First-principles data

WSi3C4 (Cm), (010) surface, 6.2 Å film
functional: GGA-PBEsol
electron affinity (EA): 4.63 eV